First-principles data

Task: estimate the r²SCAN result for an H atom (neighbours Ga at 1.62 Å (which has 3 O), Zn at 1.90 Å (4 O); nearest O at 2.62 and 2.65 Å) at an O vacancy holding two H (charge +2; as one H on metal and a hydroxyl; the missing O was bonded to 2 Ga and 1 Zn; nearest metals Ga at 1.7 Å, Zn at 2.1 Å, Ga at 2.9 Å, Ga at 3.1 Å and Zn at 3.3 Å) in In-Ga-Zn oxide (amorphous, 1:2:1 metal atomic ratio) (remark: such values missed their lab check, which had only other elements; a learned potential made the glass; includes a lasting rearrangement of the glass).
Answer: C_Q (e²qQ/h) of ²H 0.076 MHz and asymmetry parameter η of the electric field gradient tensor 0.11